Computed values

- ScIrIn5 (space group P4/mmm): r²SCAN Sc 3d PDOS per atom integrated over occupied states 2.0, scandium 3d band centre (filled states only, Fermi level at zero) -1.91 eV, Ir 5d PDOS per atom integrated over occupied states 8.2, iridium 5d band centre (filled states only, Fermi level at zero) -2.78 eV, In 5s PDOS per atom integrated over occupied states 1.1, indium 5s band centre (filled states only, Fermi level at zero) -6.12 eV
- CaFeIn4 (space group Pmma): r²SCAN Fe 3d PDOS per atom integrated over occupied states 6.8, iron 3d band centre (filled states only, Fermi level at zero) -2.61 eV, In 5s PDOS per atom integrated over occupied states 1.2, indium 5s band centre (filled states only, Fermi level at zero) -5.62 eV, In 5p PDOS per atom integrated over occupied states 2.3, indium 5p band centre (filled states only, Fermi level at zero) -3.19 eV
- Fe5Co3 (space group Im-3m): r²SCAN Fe 3d PDOS per atom integrated over occupied states 6.7, iron 3d band centre (filled states only, Fermi level at zero) -2.84 eV, Co 3d PDOS per atom integrated over occupied states 7.8, cobalt 3d band centre (filled states only, Fermi level at zero) -2.63 eV
- Ta3Mo2 (space group I4/mmm): r²SCAN Ta 5d PDOS per atom integrated over occupied states 3.9, tantalum 5d band centre (filled states only, Fermi level at zero) -1.93 eV, Mo 4d PDOS per atom integrated over occupied states 5.4, molybdenum 4d band centre (filled states only, Fermi level at zero) -1.92 eV
- LaCeGeSi (space group Amm2): r²SCAN La 5d PDOS per atom integrated over occupied states 2.2, lanthanum 5d band centre (filled states only, Fermi level at zero) -2.22 eV, La 4f PDOS per atom integrated over occupied states 0.2, lanthanum 4f band centre (filled states only, Fermi level at zero) -1.62 eV, Ce 5d PDOS per atom integrated over occupied states 2.3, cerium 5d band centre (filled states only, Fermi level at zero) -1.84 eV
- Mn3Ru4Ga (space group Pmmm): r²SCAN Ga 4p PDOS per atom integrated over occupied states 2.3, gallium 4p band centre (filled states only, Fermi level at zero) -3.71 eV
- Fr2KRhF6 (space group Fm-3m): r²SCAN K 3p PDOS per atom integrated over occupied states 6.0, VBM-referenced center of mass of the occupied K 3p partial DOS -12.33 eV, Rh 4d PDOS per atom integrated over occupied states 7.1, VBM-referenced center of mass of the occupied Rh 4d partial DOS -1.72 eV, F 2p PDOS per atom integrated over occupied states 5.7, VBM-referenced center of mass of the occupied F 2p partial DOS -3.87 eV
- Ce2Co7B3 (space group P6/mmm): r²SCAN Ce 5d PDOS per atom integrated over occupied states 2.6, cerium 5d band centre (filled states only, Fermi level at zero) -3.13 eV, Ce 4f PDOS per atom integrated over occupied states 1.1, cerium 4f band centre (filled states only, Fermi level at zero) -1.04 eV, Co 3d PDOS per atom integrated over occupied states 7.8, cobalt 3d band centre (filled states only, Fermi level at zero) -2.41 eV
- ZnB2C8N8 (space group P-3m1): r²SCAN+rVV10 Zn 3d PDOS per atom integrated over occupied states 10, VBM-referenced center of mass of the occupied Zn 3d partial DOS -2.78 eV, B 2p PDOS per atom integrated over occupied states 2.3, VBM-referenced center of mass of the occupied B 2p partial DOS -5.03 eV, C 2p PDOS per atom integrated over occupied states 2.5, VBM-referenced center of mass of the occupied C 2p partial DOS -2.35 eV
- AgCuV2O6 (space group C2/c): r²SCAN O 2p PDOS per atom integrated over occupied states 4.8, VBM-referenced center of mass of the occupied O 2p partial DOS -4.64 eV
- Ba2ScInTe5 (space group Cmc21): r²SCAN+rVV10 In 5p PDOS per atom integrated over occupied states 1.8, Te 5s PDOS per atom integrated over occupied states 1.8, VBM-referenced center of mass of the occupied Te 5s partial DOS -10.29 eV, Te 5p PDOS per atom integrated over occupied states 4.9, VBM-referenced center of mass of the occupied Te 5p partial DOS -1.82 eV
- CuAuBi (space group P-3m1): r²SCAN+rVV10 Cu 3d PDOS per atom integrated over occupied states 9.8, copper 3d band centre (filled states only, Fermi level at zero) -2.64 eV, Au 5d PDOS per atom integrated over occupied states 9.6, gold 5d band centre (filled states only, Fermi level at zero) -5.02 eV, Bi 6s PDOS per atom integrated over occupied states 1.9, bismuth 6s band centre (filled states only, Fermi level at zero) -10.94 eV
- TaPtGe (space group Pnma): r²SCAN Ta 5d PDOS per atom integrated over occupied states 4.1, tantalum 5d band centre (filled states only, Fermi level at zero) -2.82 eV, Pt 5d PDOS per atom integrated over occupied states 8.9, platinum 5d band centre (filled states only, Fermi level at zero) -4.65 eV, Ge 4s PDOS per atom integrated over occupied states 1.3, germanium 4s band centre (filled states only, Fermi level at zero) -10.61 eV
- C6H12PN3 (space group R3m): r²SCAN+rVV10 N 2p PDOS per atom integrated over occupied states 3.4, VBM-referenced center of mass of the occupied N 2p partial DOS -4.32 eV
- TiTa5Sn2 (space group P-4m2): r²SCAN Ti 3d PDOS per atom integrated over occupied states 2.9, titanium 3d band centre (filled states only, Fermi level at zero) -1.36 eV, Ta 5d PDOS per atom integrated over occupied states 4.1, tantalum 5d band centre (filled states only, Fermi level at zero) -1.90 eV, Sn 5s PDOS per atom integrated over occupied states 1.2, tin 5s band centre (filled states only, Fermi level at zero) -8.58 eV
- Ac2Cu2O5 (space group C2/m): r²SCAN+U O 2p PDOS per atom integrated over occupied states 4.8, VBM-referenced center of mass of the occupied O 2p partial DOS -2.04 eV
- La3RuTe2 (space group I4/mmm): r²SCAN+rVV10 La 5d PDOS per atom integrated over occupied states 2.0, lanthanum 5d band centre (filled states only, Fermi level at zero) -2.56 eV, La 4f PDOS per atom integrated over occupied states 0.2, lanthanum 4f band centre (filled states only, Fermi level at zero) -1.99 eV, Ru 4d PDOS per atom integrated over occupied states 7.4, ruthenium 4d band centre (filled states only, Fermi level at zero) -1.90 eV
- Au3F8 (space group P21/c): r²SCAN+rVV10 Au 5d PDOS per atom integrated over occupied states 8.8, VBM-referenced center of mass of the occupied Au 5d partial DOS -2.92 eV, F 2p PDOS per atom integrated over occupied states 5.5, VBM-referenced center of mass of the occupied F 2p partial DOS -3.85 eV
- ScMg2Ag8 (space group C2/m): r²SCAN Sc 3d PDOS per atom integrated over occupied states 1.9, scandium 3d band centre (filled states only, Fermi level at zero) -2.19 eV, Ag 4d PDOS per atom integrated over occupied states 9.8, silver 4d band centre (filled states only, Fermi level at zero) -5.17 eV
- CuCr2Se4 (space group Fd-3m): r²SCAN Cu 3d PDOS per atom integrated over occupied states 9.6, copper 3d band centre (filled states only, Fermi level at zero) -2.26 eV, Cr 3d PDOS per atom integrated over occupied states 4.8, chromium 3d band centre (filled states only, Fermi level at zero) -2.13 eV, Se 4p PDOS per atom integrated over occupied states 4.6, selenium 4p band centre (filled states only, Fermi level at zero) -3.08 eV
- Ag2SiTe3 (space group Imm2): r²SCAN+rVV10 Ag 4d PDOS per atom integrated over occupied states 9.9, silver 4d band centre (filled states only, Fermi level at zero) -4.25 eV, Si 3p PDOS per atom integrated over occupied states 2.5, Te 5s PDOS per atom integrated over occupied states 1.8, tellurium 5s band centre (filled states only, Fermi level at zero) -11.64 eV, Te 5p PDOS per atom integrated over occupied states 4.5
- Ca6LaZn2 (space group C2/m): r²SCAN La 5d PDOS per atom integrated over occupied states 2.8, lanthanum 5d band centre (filled states only, Fermi level at zero) -1.02 eV, La 4f PDOS per atom integrated over occupied states 0.1, lanthanum 4f band centre (filled states only, Fermi level at zero) -0.58 eV, Zn 3d PDOS per atom integrated over occupied states 10, zinc 3d band centre (filled states only, Fermi level at zero) -7.08 eV
- Ba3Fe2RuO9 (space group P63mc): r²SCAN+U O 2p PDOS per atom integrated over occupied states 5.1, oxygen 2p band centre (filled states only, Fermi level at zero) -2.64 eV
- Rb2B2P2O9 (space group P-1): r²SCAN Rb 4p PDOS per atom integrated over occupied states 6.0, VBM-referenced center of mass of the occupied Rb 4p partial DOS -8.35 eV, B 2p PDOS per atom integrated over occupied states 1.1, VBM-referenced center of mass of the occupied B 2p partial DOS -6.65 eV, P 3p PDOS per atom integrated over occupied states 1.1, VBM-referenced center of mass of the occupied P 3p partial DOS -5.59 eV